splitting of an adsorbed CHCCHC molecule into 2 CHC adspecies on Rh(100) by RPBE//rev-vdW-DF2 (remark: not checked against measurements) → reaction energy for separately adsorbed reactants and products -0.23 eV